Computed values

Formula, System, Functional, Remark, Result
"Si(GeH3)2(OH)-H + H2O (aqueous Si-H cleavage, SiGe cluster model)", associative reaction in pure water with 3 more waters included explicitly, r²SCAN-D4/SMD//B3LYP-D4, this method missed its lab check, Gibbs free energy of activation ΔG‡ at 25 °C for the greatest climb from the reactants or any previously reached minimum 81.9 kJ/mol; log10 of the Eyring rate constant per bond (s⁻¹) in pure water at 25 °C -1.6
the aqueous cleavage of the Si-F bond of Si(SiH3)3-F (a cluster model of silicon after a halogen's etch) by HO2⁻ (keeping its O-O bond), "3 further explicit waters, etchant at 1 mol/L, associative path", ωB97M-V/C-PCM//B3LYP-D4, this method missed its lab check, largest free energy barrier at 25 °C measured from the reactants or any preceding on- or off-pathway minimum 47.6 kJ/mol; common logarithm of the transition-state theory (TST) rate per bond per second in 1 molar etchant at 25 °C 4.4